First-principles data

Crystal, Space group, Functional, Cell volume per atom [Å^3/atom]
CoPdPtNi, Pm, PET-OMat-S (machine-learned potential), 13.3
Zn5S2Se2Te, Imm2, PET-OMAD-S (machine-learned potential), 22.1
trigonal Hf1 S1 Se1, No. 164, PBE+D3(BJ), 22.8
monoclinic Co1 Pd1 Si2, No. 4, GGA-PBE, 12.6
tetragonal C3 Hf1 Ta2, No. 139, PET-OMat-S (machine-learned potential), 11.6
monoclinic Bi2 S1 Sb2 Se3 Te2, No. 6, PET-MAD-S 1.6+D3(BJ) (machine-learned potential), 29.2
orthorhombic Al4 As2 In1 P3, No. 44, GGA-PBEsol, 22.3
rhombohedral Al5 As1 P4, No. 160, SevenNet-l3i5 (machine-learned potential), 21.3